Computed values

| formula | space group | system | method | remark | result |
|---|---|---|---|---|---|
| hexagonal thallium bismuth selenide (TlBiSe2) | No. 194 | (10-13) slab | r2SCAN+rVV10 | - | surface energy σ 0.40 J/m² |
| MnScHf2O5N | P31m | - | r2SCAN+U | the magnetic order is undecided | max. atomic moment 4.01 μB; volume magnetization μ0M 0.14 T; abs((N_↑ − N_↓)/(N_↑ + N_↓)) at EF 53 %; min(E_non-FM) − EFM -21 meV per magnetic atom |
| tetragonal Ni2Pd5Cu4Au | No. 123 | - | DFT-PBEsol | - | mean atomic volume 13.1 Å^3/atom |
| monoclinic Li3In2Se4F | No. 8 | - | DFT-r2SCAN | - | mean atomic volume 22.9 Å^3/atom |
| rhombohedral SrCaSi2F12 | No. 148 | - | DFT-HSE06 | - | calculated band gap Eg 9.93 eV |
| cubic CuGa3O6 | No. 206 | - | DFT-r2SCAN | - | formation energy -1.67 eV/atom |
| AgSbSe | P-1 | (1-11) surface | r2SCAN+rVV10 | - | surface energy σ 0.37 J/m² |
| orthorhombic Li3LaAs2 | No. 60 | - | DFT-r2SCAN | - | crystal density 4.25 g/cc; energy of cohesion 3.53 eV/atom |
| Ba3B16O8 | C2 | - | DFT-r2SCAN | - | formation energy -1.65 eV/atom |
| orthorhombic MnFe2Pd | No. 71 | - | DFT-r2SCAN | - | mean atomic volume 13.5 Å^3/atom |
| orthorhombic Na3CdBiO | No. 63 | - | r2SCAN+rVV10 | - | mean atomic volume 21.7 Å^3/atom |
| tetragonal Ti2NbSb | No. 131 | - | DFT-r2SCAN | - | mean atomic volume 18.0 Å^3/atom |